A substitutional tantalum impurity at the hafnium site in HfZrO4 (Pc) (spin magnetic moments of 2 and 1 μB in charge states -1 and -2, respectively) was studied in HSE06 + one-dimensional multiphonon theory (remark: one charge is never the lowest (negative U); from an extrapolated curve; such values missed their lab check badly, and real capture can be far faster), where its direct multiphonon capture cross-section at 300 K (electron capture at charge -1) equals 1.2e-22 cm², its direct multiphonon capture cross-section at 450 K (electron capture at charge -1) equals 3.1e-20 cm², its direct multiphonon capture coefficient at 300 K (electron capture at charge -1) equals 1e-15 cm³/s and its activation energy of the capture cross-section near 300 K (electron capture at charge -1) equals 0.42 eV.